Computed values

At the r2SCAN level, AlCsS$_{2}$ (C2/c) shows a magnetic moment per atom of 0.00 Bohr magnetons per atom.